DFT results

Crystal	Symmetry	Functional	Lowest Γ-point phonon frequency excluding acoustic modes (imaginary reported as negative) [cm-1]
CuNi₂Hf₃	P4/mmm, no. 123	r2SCAN meta-GGA	52.62